First-principles data

We ran PBE on cubic Ni3Sn in Fm-3m, no. 225 and found that its a is 5.938 Å, its density is 9.351 g cm⁻³ and its nearest-neighbor distance averaged over all atoms is 2.571 Å. As measured, it has a = 5.98 Å (Fe3Al type (D0_3)).
When Ba2GaSbO6 in P4/mmm is calculated with MACE-MPA-0 (machine-learned potential), the Voigt–Reuss–Hill shear modulus is 77.12 GPa, the Hill-averaged Young's modulus is 191.0 GPa, the C11 is 244.2 GPa, the C12 is 85.65 GPa, the C13 is 81.01 GPa and the C33 is 147.0 GPa.